Calculated properties

According to PBE, CrLi2O3(001) surface (space group #15) (film thickness 7.0 Å) has an E_vac − E_VBM of 3.9 eV.
At the HSE06@PBE level, thallium gallium selenide(100) surface (space group #140) (film thickness 7.8 Å) shows an E_vac − E_VBM of 6.1 eV.